With r2SCAN+rVV10, we obtain for barium bismuth tantalum oxide (Ba₂BiTaO₆) in Pmm2 (at the lattice parameters of Pb₂BiTaO₆) an electron band mass of 0.95 m0.
Calculations on CdZnSi2O6 in R3 with GGA-PBEsol yield an electron band mass of 0.31 m0.